Computed values

Compound & Case & Theory & Remark & Stable charge state at the VBM of Al0.25Ga0.75N [e] & q (EF at Al0.25Ga0.75N CBM) [e] \\
\hline
(V_N + F) near the interface of polar-oriented Al0.25Ga0.75N with overlying Si3N4 & d = 1.2 Å into a-Si3N4 from the metal-polar (0001) Al0.25Ga0.75N interface (#1) & r2SCAN & one site in one model; shallow levels aren't counted & 2 & 0.00 \\